| formula | symmetry | method | result | experiment |
|---|---|---|---|---|
| La2 O4 Ti1 | I4/mmm, no. 139 | r²SCAN | ρ 6.66 g/cm3; energy above the convex hull of competing phases 99 meV/atom; E_coh 6.76 eV per atom; electronic DOS g(EF) 0.30 per eV per atom | - |
| Mo1 Nb1 O8 V1 | P1, no. 1 | r²SCAN | ρ 4.11 g/cm3; energy above the convex hull of competing phases 47 meV/atom; E_coh 6.02 eV per atom | - |
| Ag1 Br5 Na4 | I4/mmm, no. 139 | r2SCAN+rVV10 | ρ 3.98 g/cm3; energy above the convex hull of competing phases 4 meV/atom | - |
| Ta9 Te4 | R3̄m, no. 166 | r2SCAN+rVV10 | ρ 11.77 g/cm3; energy above the convex hull of competing phases 224 meV/atom; E_coh 6.56 eV per atom; electronic DOS g(EF) 0.55 per eV per atom | - |
| Cl20 F6 Mn12 Ni1 | P3̄, no. 147 | r2SCAN+U | ρ 3.00 g/cm3 | - |
| Mn4 O8 Rb1 | C2/m, no. 12 | r²SCAN | ρ 5.11 g/cm3; E_coh 4.87 eV per atom; electronic DOS g(EF) 0.16 per eV per atom | - |
| calcium diazenide | I4/mmm, no. 139 | GGA-PBE | ρ 2.90 g/cm3; energy above the convex hull of competing phases 11 meV/atom; E_coh 4.64 eV per atom; electronic DOS g(EF) 0.44 per eV per atom | - |
| O6 Os1 Rb2 Ta1 | Imma, no. 74 | r2SCAN+rVV10 | ρ 7.18 g/cm3; energy above the convex hull of competing phases 24 meV/atom; E_coh 5.71 eV per atom | - |
| Li2Sr4Mg6N7 | P-3m1 | r2SCAN+rVV10 | ρ 3.44 g/cm3; E_coh 3.68 eV per atom; electronic DOS g(EF) 0.07 per eV per atom | - |
| I1 Mo1 S1 | P2₁/m, no. 11 | r²SCAN | ρ 5.18 g/cm3; energy above the convex hull of competing phases 177 meV/atom; E_coh 3.83 eV per atom | - |
| WO3 | R3 | r2SCAN+rVV10 | ρ 7.40 g/cm3; energy above the convex hull of competing phases 12 meV/atom; E_coh 6.56 eV per atom | WO3 (P21/c): density 7.16 g/cm³ (crystalline, approximate), cohesive energy 2439.8 kJ/mol, or 6.3217 eV per atom (atomisation enthalpy at 298 K) |
| Sr2MgBi2 | Cmc21 | GGA-PBE | ρ 5.63 g/cm3; energy above the convex hull of competing phases -43 meV/atom; E_coh 2.75 eV per atom | - |
| F13 Hg3 Na4 | P1̄, no. 2 | r²SCAN | ρ 5.29 g/cm3; energy above the convex hull of competing phases 29 meV/atom; E_coh 2.81 eV per atom | - |
| CsAg3Se2 | P-3m1 | GGA-PBE | ρ 4.71 g/cm3; energy above the convex hull of competing phases -58 meV/atom; E_coh 2.74 eV per atom | - |
| Cu3 Lu1 S3 | Cmc2₁, no. 36 | r²SCAN | ρ 6.34 g/cm3; E_coh 4.49 eV per atom | Cu3 Lu1 S3 (trigonal, P-3): density 6.47 g/cm³ (X-ray) |
| Pd2 Zn1 Zr1 | Fm3̄m, no. 225 | r²SCAN | ρ 9.40 g/cm3; energy above the convex hull of competing phases 35 meV/atom; E_coh 4.50 eV per atom; electronic DOS g(EF) 0.57 per eV per atom | - |